Within r2SCAN, Pd2Pt5P2 [P-1] is found to have a mean Bader charge (Pd) of 0.09 e, a mean Bader charge (Pt) of -0.18 e and a mean Bader charge (P) of 0.37 e. Within r2SCAN+U, Cr2O(PO4) [C2/c] is found to have a mean Bader charge (Cr) of 1.72 e, a mean Bader charge (P) of 3.90 e and a mean Bader charge (O) of -1.47 e.